First-principles data

Crystal & Symmetry & Theory & Result \\
\hline
Li$_{3}$Sc$_{3}$TiS$_{8}$ & R$\bar{3}$m & r²SCAN & cell volume per atom 18.7 Å³/atom \\
SrNiRhCu & R3m & r²SCAN & resistivity–mean free path product along the worst axis 70.2 ×10⁻¹⁶ Ω m² \\
BaPt$_{6}$Ga$_{4}$ & P$\bar{6}$m2 & r²SCAN & ε″ (interband, 3 eV) 13; ε″ (interband, 5 eV) 6.9 \\
Cr$_{2}$TiO$_{8}$ & C2/c & r2SCAN+rVV10 & elastic stiffness C44 9.7 GPa; elastic stiffness C55 29.6 GPa; elastic stiffness C66 8.6 GPa; elastic stiffness C15 -21.7 GPa; elastic stiffness C25 0.6 GPa; elastic stiffness C35 -17.5 GPa \\
Na$_{2}$Ca(CO$_{3}$)$_{2}$ & R$\bar{3}$ & HSE06 & calculated band-gap energy 6.63 eV \\
svyatoslavite (CAS2) & - & HSE06 & calculated direct band gap 6.63 eV; calculated band gap including spin-orbit coupling 6.63 eV \\
NiBrCl2 & P-1 & r2SCAN+U+rVV10 & heat of formation -0.73 eV/atom \\
Na$_{3}$Ca$_{2}$RhO$_{6}$ & C2/m & r²SCAN & E$_{hull}$ 16 meV atom⁻¹; cohesive energy per atom 4.48 eV/atom; density ρ 3.86 g/cm³ \\
Tl3UF8 & I4/mmm & HSE06 & calculated band-gap energy 2.93 eV \\
Y$_{6}$Si$_{2}$Te$_{3}$Se & C2/m & r2SCAN+rVV10 & hyperbolic bandwidth 0.05 eV; average interband ε₂ between 800 and 2500 nm 5.0 \\
TbCoH6 & R-3m & r²SCAN & average Bader volume of Tb 15.1 Å^3; average Bader volume of Co 10.6 Å^3; average Bader volume of H 5.5 Å^3 \\
Ca$_{2}$Cu$_{7}$Al & P$\bar{4}$m2 & r²SCAN & optical absorption per unit volume of a small spherical particle in water between 400 and 700 nm 28 μm²/μm³; optical absorption per unit volume of a small spherical particle in water between 700 and 1350 nm 2.7 μm²/μm³ \\